Simulation summary

C10H12O8 (P-1), at 1 GPa by LDA (remark: doubtful) => conduction-band effective mass 5.29 m_e
Ba2Cu2NiO2Se2 (I4/mmm) by HSE06 (remark: doubtful: the run may have ended in a false, metastable or unconverged electronic or spin state) => electronic density of states near the Fermi level (within about 0.2 eV) 0.155 states/eV per atom, spin polarization near EF 22.58 %, largest single-site spin moment (m_max) 0.281 Bohr magnetons